Computed values

## C2H6 adsorbed on Ru(0001)
r2SCAN+rVV10//rev-vdW-DF2 results
remark: the same calculation in rev-vdW-DF2 missed its lab check on binding energies
Gibbs adsorption energy within the harmonic approximation at 200 °C and 10 Pa: 0.59 eV
Gibbs adsorption energy within the harmonic approximation at 300 °C and 10 Pa: 0.79 eV
Gibbs adsorption energy within the harmonic approximation at 400 °C and 10 Pa: 0.98 eV

## Be + Cl system (two neutral atoms in free space), lowest-lying state found, measured from the free-atom dissociation limit
scalar-relativistic LDA results
remark: not checked against measurements
interatomic potential energy U(r) at r = 0.3 Å: 765.6 eV
interatomic potential energy U(r) at r = 0.35 Å: 537.4 eV
interatomic potential energy U(r) at r = 0.4 Å: 384.9 eV
interatomic potential energy U(r) at r = 0.45 Å: 281.6 eV
interatomic potential energy U(r) at r = 0.5 Å: 210.7 eV
interatomic potential energy U(r) at r = 0.6 Å: 126.8 eV

## SnO2 (P42/mnm) with H on 1.56% of the O sites (8.6×10²⁰ cm⁻³), periodic array of neutral dopants, at the undoped r2SCAN lattice
r²SCAN results
remark: the same calculation in HSE06 missed its lab check
optical effective mass change with SOC relative to the value without SOC (undoped host, rigid bands, equal electron count): 0.0 %

## bare molybdenum(110), reaction Mo(CO)6 → Mo(CO)5* + CO*, A = 1.12 nm², P = 10 Pa
transition-state theory on rev-vdW-DF2//r2SCAN+rVV10 results
remark: this method missed its lab check on sticking probabilities; a higher saddle may lie on the way
log10 of the reverse rate constant in s⁻¹ at 250 °C: 5.3
log10 of the fraction of impinging molecules that react at 250 °C: 0.0

## gas-phase reaction SiPh(OMe)3 + NH3 → SiPh(NH2)(OMe)2 + MeOH
transition-state theory on CCSD(T)//PBE0-D3(BJ) results
remark: not checked against measurements; the barrier from the reactants' complex may be much higher
log10 of the rate per molecule in s⁻¹ at a co-reactant partial pressure of 100 Pa and 200 °C: -12.9
log10 of the rate per molecule in s⁻¹ at a co-reactant partial pressure of 100 Pa and 300 °C: -10.3
log10 of the rate per molecule in s⁻¹ at a co-reactant partial pressure of 100 Pa and 400 °C: -8.5

## clean Al0.5Ga0.5As (110), reaction AsH3(g) → AsH2* + H* (dissociative adsorption; AsH2 goes to the Ga atom and H to the As atom) at two bonded surface atoms (bare Ga and bare As), 1.36 nm² surface cell
ωB97M-V//r2SCAN+rVV10 results
remark: r2SCAN+rVV10 missed its lab check on barriers; one random arrangement of the alloy
transition-state energy relative to the adsorbed state: 1.54 eV
E_TS − E(separated reactants): 0.86 eV
reverse reaction barrier: 1.57 eV

## amorphous indium gallium zinc oxide with an atomic ratio of In:Ga:Zn = 2:3:1, O atom (bonded to 1 In and 2 Ga at 1.84 to 2.18 Å) (the lower in coupling of 2 such), defect-free quenched configuration #2
LAK on r2SCAN geometries results
remark: such values missed their lab check; a learned potential made the glass
C_Q(¹⁷O): 4.79 MHz

## one copper atom adsorbed on the bare (0001) face of β-phase Si3N4
r2SCAN+rVV10 results
remark: the surface is metastable, as it has a lower form
adatom–N bond length (shortest) at the most stable site: 1.97 Å
vertical distance above the outermost atom of the clean surface, at the minimum-energy site: 0.04 Å
Bader charge at the lowest-energy site: 0.60 e
adatom local spin magnetic moment, magnitude, by Hirshfeld analysis at the energetically most favorable site: 0.03 Bohr magnetons

## the reaction SiIOC(CH3)(CHC(CH3)(O))* → acac* + SiI* on Co/Si-terminated CoSi(100), acac: acetylacetonate
harmonic transition-state theory on rev-vdW-DF2 results
remark: this method missed its lab check on barriers; the saddle has no imaginary mode on a rigid slab; close to its periodic image, so may depend on the cell's size; the barrier may be too low, as DFT didn't follow the whole path
log10 of the reverse rate constant in s⁻¹ at 300 °C, per site at unit coverages: 6.4

## monoclinic (P21/c) ZrO2 with N on 6.25% of the anion sites and compensating vacancies on 3.12% of the O sites, stress-free, Zr32O58N4 cell
HSE results
remark: not checked against measurements
theoretical bandgap energy (counting any defect levels): 4.43 eV

## w-ZnO with a 180° domain wall on (31-40), IDB* inversion domain boundary, kinks every 3½ unit cells, wall step by motion of these kinks, biaxial strain of -2% normal to the c axis
r²SCAN results
remark: not checked against measurements
E_DW: 211.1 mJ/m²
domain-wall migration barrier per unit area: 83.9 mJ/m²
polarization jump across the domain wall: 186.8 μC cm⁻²

## gas-phase dissociation GaCl2(StBu) → GaCl2 + StBu
ωB97M-V//ωB97X-D3(BJ) results
remark: not checked against measurements
BDE(0 K): 3.33 eV

## cubic In2O3, Mg_{In} defect, In(C2) site, q = +1, without phonon-carrier scattering, n_def = 1e20 cm⁻³
r2SCAN + T-matrix and Boltzmann transport results
remark: this method missed its lab check on dopants that give free carriers; the defect's scattering is probably a little low
300 K lattice thermal conductivity with phonon MFPs boundary-limited to 20 nm: 3.35 W m⁻¹ K⁻¹
300 K lattice thermal conductivity with phonon MFPs boundary-limited to 100 nm: 5.42 W m⁻¹ K⁻¹
300 K lattice thermal conductivity with phonon MFPs boundary-limited to 1000 nm: 9.08 W m⁻¹ K⁻¹

## diamond cubic Si (Fd-3m), Mg_{Si} defect, charge 0, spin 1, about C3v symmetry, nucleus: Mg with 4 Si at 2.49 to 2.61 Å, part of the defect, 2.58 Å from the atom with the most spin
DD-PBE0 on HSE06 geometries results
remark: the isotropic part lacks core polarization
²⁵Mg Fermi contact term a_iso: 2.60 MHz
²⁵Mg axial hyperfine parameter b (A∥ = a + 2b): 1.41 MHz

## MgCl2(10-14) slab, reaction Mg* + N2H4(g) → Mg(N2H4)* at a top Mg atom (originally bonded to 5 Cl), 1.56 nm² surface cell
RPBE//r2SCAN+rVV10 results
remark: not checked against measurements
reaction energy of the ligand uptake step: -0.65 eV

## H interstitial near SiO2 on polar-face 4H-SiC, 4.7 Å into the 4H-SiC from interface 2, the C face, (000-1), of 4H-SiC against SiO2, bonded to 1 C + 1 Si at charge +1, bonded to 3 Si at charge -1
TASK results
remark: one site in one model; the same calculation in HSE06 missed its lab check
effective correlation energy U_eff at charge state 0: -1.45 eV

## CH2C(O)CHC(CH)O on Rh(211)
RPBE//rev-vdW-DF2 results
remark: the same calculation in rev-vdW-DF2 missed its lab check
reaction energy to form it from the gases CH4, H2O and H2: 7.46 eV

## gas-phase dissociative electron attachment e⁻ + AlCl2(hfac) → AlCl2⁻ + hfac, hfac: hexafluoroacetylacetonato
PBE0-D3(BJ)//ωB97X-D3(BJ) results
remark: not checked against measurements
thermodynamic threshold energy at 0 K: 3.53 eV

## the second transition state in the aqueous cleavage of the Si-N bond of Si(OH)3-NHSiF3 (a cluster model of silicon nitride) by acid hydrolysis with H3O⁺, 3 further explicit waters, etchant at 1 mol/L, associative path; at this point: Si-N breaks and H transfer
B3LYP-D4/C-PCM results
interatomic distance r(Si-N) for the bond to the departing group: 2.268 Å
imaginary-mode frequency ν_i (magnitude): 488 cm⁻¹

## Cu(100) + 11.8 H/nm² (adsorbed on the bare surface), removal of one surface atom as Cu(g), 1.01 nm² surface cell
r2SCAN+rVV10 results
remark: not checked against measurements; an upper bound
lowest removal energy found among the sites, with any ligands supplied by the surface: 4.34 eV

## low-density amorphous structure of InGaZnO4 at 5.24 grams per cubic centimetre, O atom (neighbours Ga at 1.81 Å (which has 4 O), Zn at 1.86 Å (4 O), In at 2.07 Å (6 O)), pristine, quenched model 1, 1 eV broadening, energies calibrated against the measured ZnO peak
r2SCAN with a full core hole results
remark: not checked against measurements; a learned potential made the glass
O K-edge absorption cross section at the 1st of 2 peaks: 1.29 Mb
σ_peak (O K-edge, 2nd of 2 peaks): 0.73 Mb

## aqueous-phase Si–N bond breaking by H3PO4 in silicon nitride modeled by the Si(NH2)(OH)2-NHSiH3 cluster, 1 M etchant, 3 more waters treated explicitly, associative channel
PBE0-D3(BJ)/SMD//B3LYP-D4 results
remark: this method missed its lab check
ΔG of the product complex vs. separated reactants (25 °C): -35.0 kJ/mol

## clean monoclinic HfO2(-111), ordered monolayer of the sulfonic acid C10H5F17O3S (R-SO3H → RSO3* + H*, R = 1H,1H,2H,2H-perfluorodecyl, H* on a surface anion), 3-molecule cell, 3.44 molecules/nm²
rev-vdW-DF2 results
remark: this kind of calculation missed its lab check
molecular layer thickness, taken as the vertical distance from the uncoated surface's top atom to the layer's top atom, H not counted: 13.6 Å

## a-InZnO (In:Zn = 1:1), In atom (bonded to 6 O; 3.93 Å from the defect) at interstitial H (charge -1; as a hydroxyl; nearest metals Zn at 2.4 Å, Zn at 2.6 Å, Zn at 2.7 Å, Zn at 2.7 Å and Zn at 2.9 Å)
LAK on r2SCAN geometries results
remark: such values missed their lab check, which had only other elements; a learned potential made the glass; it may ionize in a larger cell; metals trap two of the electrons, and in HSE06 such forms are almost never as stable as charge +1; includes a lasting rearrangement of the glass
¹¹⁵In C_Q: 216 MHz

## adsorbate-free Cu(111) against model SiOCH (methylated a-SiO2, 2.8 Si-bound CH3 and 1.4 OH per square nanometre), initial uptake of (ethylcyclopentadienyl)(pyrrolyl)ruthenium after the inhibitor (dimethylamino)trimethylsilane (100 Pa; a full layer wherever it stays), precursor partial pressure 10 Pa
transition-state theory on optB88-vdW//r2SCAN+rVV10 (no better than guessing on published processes) results
remark: r2SCAN+rVV10 missed its lab check on sticking probabilities; first steps on ideal surfaces, not a film's selectivity; one patch of a glass that a learned potential made; the limits are for a further step that takes 1 s or no time; the slab may have a lower form; this approach missed its lab check on selectivity; uptake on Cu(111) may be too high; uptake on SiOCH is rough
lower limit of the common logarithm of the Cu(111)-to-SiOCH uptake-rate ratio at 150 °C: 7.6
lower limit of the common logarithm of the Cu(111)-to-SiOCH uptake-rate ratio at 250 °C: 4.4
lower limit of the common logarithm of the Cu(111)-to-SiOCH uptake-rate ratio at 350 °C: 3.2
orders of magnitude by which uptake on Cu(111) is faster than on SiOCH at 150 °C, upper limit: 14.7
orders of magnitude by which uptake on Cu(111) is faster than on SiOCH at 250 °C, upper limit: 8.4
orders of magnitude by which uptake on Cu(111) is faster than on SiOCH at 350 °C, upper limit: 6.4

## ScAl (Pm-3m), hydrogen hopping between interstitial positions
r²SCAN results
remark: not checked against measurements
classical energy barrier to three-dimensional migration (no ZPE): 0.27 eV
3D migration energy barrier E_m with zero-point correction: 0.30 eV

## bare Mo(110) versus amorphous TiO2 with 4.1 OH per nm², initial uptake of MoCl5 after the inhibitor butanal (100 Pa; a layer with a one-molecule gap in each cell wherever it stays), precursor at 10 Pa
transition-state theory on rev-vdW-DF2//r2SCAN+rVV10 (no better than guessing on published processes) results
remark: this method missed its lab check on sticking probabilities; first steps on ideal surfaces, not a film's selectivity; one patch of a glass that a learned potential made; the limits are for a further step that takes 1 s or no time; this approach missed its lab check on selectivity; uptake on Mo(110) is rough; uptake on TiO2 is rough
lower limit of the common logarithm of the Mo(110)-to-TiO2 uptake-rate ratio at 250 °C: -5.4
lower limit of the common logarithm of the Mo(110)-to-TiO2 uptake-rate ratio at 400 °C: -5.5
lower limit of the common logarithm of the Mo(110)-to-TiO2 uptake-rate ratio at 550 °C: -6.3
orders of magnitude by which uptake on Mo(110) is faster than on TiO2 at 250 °C, upper limit: 0.3
orders of magnitude by which uptake on Mo(110) is faster than on TiO2 at 400 °C, upper limit: 1.2
orders of magnitude by which uptake on Mo(110) is faster than on TiO2 at 550 °C, upper limit: 1.7

## diffusion of the Ni vacancy along the Σ9 (221)[1-10] symmetric tilt grain boundary in CsCl-type NiAl
RPBE results
remark: not checked against measurements
defect segregation energy with respect to bulk NiAl (negative = bound): -0.13 eV

## an isolated pair of neutral V and Os atoms, lowest electronic state found
scalar-relativistic r2SCAN results
energy difference ΔE between the second-lowest and lowest electronic configurations found at a separation of 1.3 Å: 0.21 eV
energy difference ΔE between the second-lowest and lowest electronic configurations found at a separation of 1.4 Å: 0.50 eV
energy difference ΔE between the second-lowest and lowest electronic configurations found at a separation of 1.5 Å: 0.30 eV
energy difference ΔE between the second-lowest and lowest electronic configurations found at a separation of 1.6 Å: 0.17 eV
energy difference ΔE between the second-lowest and lowest electronic configurations found at a separation of 1.8 Å: 0.06 eV

## Al2O3/Si(001) interface with a nearby oxygen vacancy, in amorphous Al2O3, 1.4 Å from interface 1 (Al2O3 on the top Si(001) surface), site bonded to 2 Al and 1 Si
HISS results
remark: one site in one model; a nearby site is lower; a lower state of another sort isn't counted; a lower structure may be missing; the same calculation in HSE06 missed its lab check
effective correlation energy U_eff at charge state +1: 0.92 eV

## elementary step Ti(CH2)Cl3* → TiCl3* + CH2* on TiN(100) with mixed N/Ti termination
rev-vdW-DF2 results
remark: this method missed its lab check; an earlier saddle may be higher
forward barrier E_a,fwd, referenced to the adsorbed reactant: 1.91 eV

## polar orthorhombic (Pca21) ZrO2 with Y on 3.12% of the cation sites and Nb on 3.12% of the cation sites, stress-free, one quasi-random Zr30YNbO64 cell, uniform polarization reversal with oxygen crossing the cation planes, through Pbcm
r2SCAN+rVV10 results
remark: this method missed its lab check; real films switch at far lower fields
intrinsic coercive field from the maximum slope of the switching path, forward: 13.7 MV/cm
ideal coercive field from the steepest point of the switching energy profile, backward: 13.8 MV/cm